Simulation summary

Nb3Ta2Hf (#123) was studied in DFT-r2SCAN, where its mean atoms-in-molecules (AIM) charge on Hf equals 0.64 e, its mean atoms-in-molecules (AIM) charge on Ta equals -0.14 e and its mean atoms-in-molecules (AIM) charge on Nb equals -0.12 e. Within r²SCAN+rVV10, C12H8CuN4O2 (#2) is found to have a mean atoms-in-molecules (AIM) charge on Cu of 1.17 e, a mean atoms-in-molecules (AIM) charge on C of 0.51 e, a mean atoms-in-molecules (AIM) charge on O of -1.26 e, a mean atoms-in-molecules (AIM) charge on N of -1.39 e and a mean atoms-in-molecules (AIM) charge on H of 0.11 e. Ti4As3 (#220) was studied in DFT-r2SCAN, where its mean atoms-in-molecules (AIM) charge on Ti equals 1.23 e and its mean atoms-in-molecules (AIM) charge on As equals -1.64 e. Within r²SCAN+rVV10, Ba2TiSe5 (P21/c) is found to have a mean atoms-in-molecules (AIM) charge on Ba of 1.46 e, a mean atoms-in-molecules (AIM) charge on Ti of 1.68 e and a mean atoms-in-molecules (AIM) charge on Se of -0.92 e. Rh5FeSc2 (#55) was studied in DFT-r2SCAN, where its mean atoms-in-molecules (AIM) charge on Sc equals 1.59 e, its mean atoms-in-molecules (AIM) charge on Fe equals 0.55 e and its mean atoms-in-molecules (AIM) charge on Rh equals -0.74 e. Ba2AgSb3 (Fmmm) was studied in r²SCAN+rVV10, where its mean atoms-in-molecules (AIM) charge on Ba equals 1.32 e, its mean atoms-in-molecules (AIM) charge on Ag equals -0.42 e and its mean atoms-in-molecules (AIM) charge on Sb equals -0.74 e. Within DFT-r2SCAN, LaCa5 (#123) is found to have a mean atoms-in-molecules (AIM) charge on Ca of 0.33 e and a mean atoms-in-molecules (AIM) charge on La of -1.61 e. Rh3ZrY2 (#164) was studied in DFT-r2SCAN, where its mean atoms-in-molecules (AIM) charge on Y equals 1.61 e, its mean atoms-in-molecules (AIM) charge on Zr equals 1.59 e and its mean atoms-in-molecules (AIM) charge on Rh equals -1.61 e. C6H8N2OS (#14) was studied in r²SCAN+rVV10, where its mean atoms-in-molecules (AIM) charge on C equals 0.45 e, its mean atoms-in-molecules (AIM) charge on H equals 0.13 e, its mean atoms-in-molecules (AIM) charge on O equals -1.23 e, its mean atoms-in-molecules (AIM) charge on N equals -1.29 e and its mean atoms-in-molecules (AIM) charge on S equals 0.01 e. Within r²SCAN+U, Co2SiO4 (Imma) is found to have a mean atoms-in-molecules (AIM) charge on Co of 1.41 e, a mean atoms-in-molecules (AIM) charge on Si of 3.30 e and a mean atoms-in-molecules (AIM) charge on O of -1.53 e. Au14CuMg (#123) was studied in DFT-r2SCAN, where its mean atoms-in-molecules (AIM) charge on Mg equals 1.65 e, its mean atoms-in-molecules (AIM) charge on Cu equals 0.44 e and its mean atoms-in-molecules (AIM) charge on Au equals -0.15 e. MgAg2SbSe4 (#82) was studied in r²SCAN+rVV10, where its mean atoms-in-molecules (AIM) charge on Ag equals 0.33 e, its mean atoms-in-molecules (AIM) charge on Mg equals 1.64 e, its mean atoms-in-molecules (AIM) charge on Sb equals 1.05 e and its mean atoms-in-molecules (AIM) charge on Se equals -0.84 e. Within DFT-r2SCAN, K(IF5)2(HF2) (I4/mcm) is found to have a mean atoms-in-molecules (AIM) charge on K of 0.93 e, a mean atoms-in-molecules (AIM) charge on H of 0.74 e, a mean atoms-in-molecules (AIM) charge on I of 3.22 e and a mean atoms-in-molecules (AIM) charge on F of -0.68 e. Sn3Au6Ca2 (#189) was studied in DFT-r2SCAN, where its mean atoms-in-molecules (AIM) charge on Ca equals 1.48 e, its mean atoms-in-molecules (AIM) charge on Au equals -0.67 e and its mean atoms-in-molecules (AIM) charge on Sn equals 0.36 e. Na2SrCeCl8 (P2/m) was studied in r²SCAN+rVV10, where its mean atoms-in-molecules (AIM) charge on Na equals 0.89 e, its mean atoms-in-molecules (AIM) charge on Sr equals 1.64 e, its mean atoms-in-molecules (AIM) charge on Ce equals 2.23 e and its mean atoms-in-molecules (AIM) charge on Cl equals -0.71 e. Within DFT-r2SCAN, Ta5B2P (#140) is found to have a mean atoms-in-molecules (AIM) charge on Ta of 0.92 e, a mean atoms-in-molecules (AIM) charge on B of -1.41 e and a mean atoms-in-molecules (AIM) charge on P of -1.77 e. Within DFT-r2SCAN, Ga5PtRu4 (#123) is found to have a mean atoms-in-molecules (AIM) charge on Ru of -0.58 e, a mean atoms-in-molecules (AIM) charge on Pt of -0.83 e and a mean atoms-in-molecules (AIM) charge on Ga of 0.63 e. Al2ZnAg9 (#123) was studied in DFT-r2SCAN, where its mean atoms-in-molecules (AIM) charge on Ag equals -0.26 e, its mean atoms-in-molecules (AIM) charge on Zn equals 0.32 e and its mean atoms-in-molecules (AIM) charge on Al equals 1.01 e. PuCuSrO5 (#15) was studied in r²SCAN+U, where its mean atoms-in-molecules (AIM) charge on Sr equals 1.66 e, its mean atoms-in-molecules (AIM) charge on Cu equals 1.16 e, its mean atoms-in-molecules (AIM) charge on Pu equals 2.65 e and its mean atoms-in-molecules (AIM) charge on O equals -1.09 e. Within r²SCAN+rVV10, ordered Cs0.5Na2.5Sb (#71) is found to have a mean atoms-in-molecules (AIM) charge on Cs of 0.71 e, a mean atoms-in-molecules (AIM) charge on Na of 0.76 e and a mean atoms-in-molecules (AIM) charge on Sb of -2.25 e. Within DFT-r2SCAN, Sc2UCa3As6 (#12) is found to have a mean atoms-in-molecules (AIM) charge on Ca of 1.43 e, a mean atoms-in-molecules (AIM) charge on U of 1.74 e, a mean atoms-in-molecules (AIM) charge on Sc of 1.70 e and a mean atoms-in-molecules (AIM) charge on As of -1.57 e. Within DFT-r2SCAN, Sn3In2Ba (#12) is found to have a mean atoms-in-molecules (AIM) charge on Ba of 1.24 e, a mean atoms-in-molecules (AIM) charge on In of -0.13 e and a mean atoms-in-molecules (AIM) charge on Sn of -0.33 e. Within r²SCAN+rVV10, C22H26Br2CuN2O4 (#2) is found to have a mean atoms-in-molecules (AIM) charge on N of -0.71 e, a mean atoms-in-molecules (AIM) charge on H of 0.07 e, a mean atoms-in-molecules (AIM) charge on Cu of 1.15 e, a mean atoms-in-molecules (AIM) charge on C of 0.12 e, a mean atoms-in-molecules (AIM) charge on O of -0.99 e and a mean atoms-in-molecules (AIM) charge on Br of -0.10 e. Rh3MgSc2 (#123) was studied in DFT-r2SCAN, where its mean atoms-in-molecules (AIM) charge on Sc equals 1.56 e, its mean atoms-in-molecules (AIM) charge on Mg equals 1.58 e and its mean atoms-in-molecules (AIM) charge on Rh equals -1.57 e. AlFe (#65) was studied in DFT-r2SCAN, where its mean atoms-in-molecules (AIM) charge on Fe equals -1.11 e and its mean atoms-in-molecules (AIM) charge on Al equals 1.11 e. Within DFT-r2SCAN, ordered CaGa1.5Al2.5 (#115) is found to have a mean atoms-in-molecules (AIM) charge on Ca of 1.38 e, a mean atoms-in-molecules (AIM) charge on Ga of -1.14 e and a mean atoms-in-molecules (AIM) charge on Al of 0.13 e. Sc2Ge (#62) was studied in DFT-r2SCAN, where its mean atoms-in-molecules (AIM) charge on Sc equals 1.16 e and its mean atoms-in-molecules (AIM) charge on Ge equals -2.32 e. Within DFT-r2SCAN, Ir3Co3Cr2 (#38) is found to have a mean atoms-in-molecules (AIM) charge on Cr of 0.95 e, a mean atoms-in-molecules (AIM) charge on Co of 0.11 e and a mean atoms-in-molecules (AIM) charge on Ir of -0.75 e. Ni5Sr2Ge4 (#12) was studied in DFT-r2SCAN, where its mean atoms-in-molecules (AIM) charge on Sr equals 1.39 e, its mean atoms-in-molecules (AIM) charge on Ni equals -0.25 e and its mean atoms-in-molecules (AIM) charge on Ge equals -0.38 e. Within DFT-r2SCAN, Ag2F3 (#167) is found to have a mean atoms-in-molecules (AIM) charge on Ag of 1.03 e and a mean atoms-in-molecules (AIM) charge on F of -0.69 e. Within DFT-r2SCAN, MnTi3 (#123) is found to have a mean atoms-in-molecules (AIM) charge on Ti of 0.52 e and a mean atoms-in-molecules (AIM) charge on Mn of -1.55 e. Within DFT-r2SCAN, AuIrLa4 (#11) is found to have a mean atoms-in-molecules (AIM) charge on La of 1.01 e, a mean atoms-in-molecules (AIM) charge on Ir of -2.23 e and a mean atoms-in-molecules (AIM) charge on Au of -1.82 e.